Computed values

Compound & Case & Functional & Remark & ¹⁷O quadrupolar coupling constant C_Q [MHz] & EFG tensor asymmetry \\
\hline
amorphous indium-gallium oxide (1:2 In:Ga) & O atom (of a hydroxyl; neighbours Ga at 1.97 Å (which has 5 O), Ga at 1.99 Å (6 O); H at 0.970 Å; 0.97 Å from the defect) at interstitial H (charge +1; as a hydroxyl; nearest metals Ga at 2.5 Å, Ga at 2.5 Å, Ga at 2.7 Å, Ga at 3.3 Å and Ga at 3.5 Å) & LAK on r²SCAN geometries & such values missed their lab check; a learned potential made the glass & -6.47 & 0.37 \\